At the r2SCAN+rVV10 level, hydroxylated monoclinic HfO₂(001), with 7.6 bridging OH per nm², after replacing 1.9 OH per nm² by Br (1.05 nm² cell) (remark: from a provisional projection) shows a mean Br-Hf ICOHP for added bromine bonded to 1 Hf of -4.11 eV and an ICOBI-derived mean bond order of Br–Hf bonds formed by added Br having 1 Hf in the first coordination shell of 0.74.